Calculated properties

transition-state theory on PBEsol predicts that a single Rh adatom at an A-type step on Rh(111) with Bi in every other edge site (remark: the same calculation in r2SCAN+rVV10 missed its lab check on barriers; the adatom is metastable, as it's lower once it enters or rearranges the surface; the added element's arrangement is assumed) has a per-path rate constant for interlayer hopping down the step at 25 °C of 4.6e-10 s⁻¹, a per-path rate constant for interlayer hopping down the step at 100 °C of 1e-05 s⁻¹, a per-path rate constant for interlayer hopping down the step at 250 °C of 0.89 s⁻¹ and a per-path rate constant for interlayer hopping down the step at 400 °C of 490 s⁻¹.
transition-state theory on RPBE with PBEsol's prefactor gives a single Ru adatom at an In-decorated B step of Ru(0001) (triangular microfacet, In in every third edge site) (remark: the same calculation in r2SCAN+rVV10 missed its lab check on barriers; the adatom is metastable, as it's lower once it enters or rearranges the surface; functionals disagree on its spin; the added element's arrangement is assumed) a per-path rate constant for interlayer hopping down the step at 25 °C of 1.3 s⁻¹, a per-path rate constant for interlayer hopping down the step at 100 °C of 380 s⁻¹, a per-path rate constant for interlayer hopping down the step at 250 °C of 260000 s⁻¹ and a per-path rate constant for interlayer hopping down the step at 400 °C of 9.6e+06 s⁻¹.
transition-state theory on PBEsol with r²SCAN+rVV10's prefactor gives a single Ir adatom at a B-type step on Ir(111) with Sn in every other edge site (remark: the same calculation in r2SCAN+rVV10 missed its lab check on barriers; the adatom is metastable, as it's lower once it enters or rearranges the surface; the added element's arrangement is assumed) a per-path rate constant for interlayer hopping down the step at 25 °C of 2.8e-05 s⁻¹, a per-path rate constant for interlayer hopping down the step at 100 °C of 0.065 s⁻¹, a per-path rate constant for interlayer hopping down the step at 250 °C of 450 s⁻¹ and a per-path rate constant for interlayer hopping down the step at 400 °C of 60000 s⁻¹.